crystal & case & method & remark & log10 k$_{f}$(200 °C) in s⁻¹ & log10 k$_{f}$(300 °C) in s⁻¹ & log10 k$_{f}$(400 °C) in s⁻¹ \\
\hline
HI* → H* + I* on CO-precovered Ir(111) (7.8 CO/nm²) & surface cell area 1.03 nm² & harmonic transition-state theory on RPBE//rev-vdW-DF2 & the layer rearranges into a higher form than its reference, and a lower one may exist; an adsorbed state may be short-lived; the saddle is mainly another motion than the bond's breaking; the reactant is unbound in this method, so this means little & 11.2 & 11.4 & 11.6 \\